Calculated properties

formula  space group  case  theory  atomic volume [Å^3/atom]
ordered Si0.5Ge0.3Sn0.2  R3m  P = 1 GPa  r2SCAN+rVV10+SOC  23.1
PdPt2Bi2  R-3m  +2% (0001) biaxial strain  r²SCAN  21.7
Ti3Zn2Si  P4/mmm  -  PET-OMat-S (machine-learned potential)  15.1
InBiS3  Pnma  -  SOGGA  23.2
LiScAgAl  I-4m2  -  MACE-MPA-0 (machine-learned potential)  17.2
CrC4  P4/mnc  -  GGA-PBEsol  9.1
V2Al  I4/mmm  -  HSEsol  13.6
ordered Cd0.8Hg0.2Se  R3m  P = 8 GPa  vdW-DF3-opt1  25.5